Calculated properties

## zinc-blende Ge0.5Si0.5, bismuth at the silicon position
HSE06 hybrid DFT results
remark: this method missed its lab check
maximum stable charge state: 1 e
lowest stable charge state: 0.00 e

## gaseous P(NMe2), name: (dimethylamido)phosphorus
ωB97X-D3(BJ) results
P partial atomic charge (Hirshfeld): -0.05 e
net Hirshfeld charge on the dimethylamide ligand: 0.05 e

## Mn at the Σ3 (111)[1-10] symmetric tilt grain boundary (coherent twin) in fcc Cu, substituting for Cu, 6.02 solute atoms per nm²
PBEsol + Landauer transport results
remark: the same calculation in r2SCAN missed its lab check on pure metals' clean boundaries; the solute hardly binds there; the solute's site lies off the boundary plane; what a magnetic solute adds depends strongly on the functional; may not be converged
RA_↑: 0.237 fΩ m²
spin-down specific resistance: 1.09 fΩ m²

## non-crystalline Ga2O3, Ga atom (bonded to 4 O at 1.83 to 1.87 Å), no defects, quench #3
r2SCAN meta-GGA results
remark: such values missed their lab check; a learned potential made the glass; the sign means little, as η is near 1
NQCC C_Q for Ga-71: -12.3 MHz
quadrupolar asymmetry parameter ηQ: 0.91

## Cl substituting for Si at the coincidence interface of C54 TiSi2(001) with Ti-terminated TiN(111), one solute atom per 1.38 nm², matched at 7:19 surface cells, rotated by 4.2°, TiN strained by -3.1% and -3.6%, with a the shortest axis and c the longest
r2SCAN meta-GGA results
remark: not checked against measurements; an idealized interface, with no sites tried inside the TiN; may not be fully relaxed; the host has moments that may be an artifact; the interface was relaxed in a higher electronic state; the fracture surfaces are metastable; the conductor would break within itself first
EFS^seg, bulk TiSi2 substitutional site to TiSi2 fracture surface (negative if bound): -3.23 eV

## diamond cubic Si, substitutional manganese, charge -2, spin 5/2, about Td symmetry, nucleus: Si with 4 Si at 2.35 to 2.36 Å, 7.71 Å from the atom with the most spin, mean of 12 alike
DD-PBE0 on HSE06 geometries results
net spin within the atom's Voronoi cell: 0.004 electrons

## bare W(110), reaction CoCp2 → C10H9Co* + H* (by C-H scission; CoCp2 = bis(cyclopentadienyl)cobalt), 1.13 nm² cell
rev-vdW-DF2//r2SCAN+rVV10 results
remark: r2SCAN+rVV10 missed its lab check on barriers
ETS relative to the separated reactants: -3.37 eV

## aqueous-phase oxidation of Ge(SiH3)F2-SiH3 (a cluster representing SiGe) at the Ge-Si bond by the HO2⁻ ion, 3 additional explicit water molecules, 1 M etchant, stepwise oxidation
ωB97M-V/C-PCM//B3LYP-D4 results
remark: this method missed its lab check; the change with temperature is unreliable; ωB97M-V's barriers for Ge and SiGe are far above those from measured etch rates
log₁₀(k_TST/s⁻¹) per bond (80 °C, [etchant] = 1 M): 4.0